Simulation summary

When AgCo₅S₈ (F4̄3m, No. 216) is calculated with r2SCAN meta-GGA, the d_NN(Co–S) is 2.22 Å and the d_NN(Ag–S) is 2.38 Å.
When Cs₂Sc₂TiS₆ (C2/m, No. 12) is calculated with r2SCAN+rVV10, the d_NN(Ti–S) is 2.46 Å, the d_NN(Sc–S) is 2.58 Å and the d_NN(Cs–S) is 3.39 Å.